Computed values

According to Boltzmann equation in the hybrid HSE06, the cesium silver telluride CsAg5Te4 (P2/c) has an avg. phonon linewidth/frequency (300 K, BTE, HSE06) of 13.82 %. At the r2SCAN level, wurtzite-derived Zn2PN3 shows a r2SCAN phonon thermal conductivity in the a direction at room temperature from Boltzmann transport theory of 29.61 W/mK, a κph(300 K) parallel to b from the Peierls–Boltzmann equation at the r²SCAN level of 26.88 W/mK, a c-axis κ_lat at room temperature from first-principles Boltzmann transport (r²SCAN) of 33.73 W/mK, a mean free path above which phonons carry half of the heat at room temperature (Boltzmann transport, r²SCAN) of 335.0 nm, an average lattice thermal conductivity κL at room temperature without isotope scattering (Boltzmann transport equation, r2SCAN) of 31.48 W/mK and a relative weight of four-phonon processes in the scattering of heat-conducting phonons at room temperature (r2SCAN Boltzmann transport) of 5.3 %.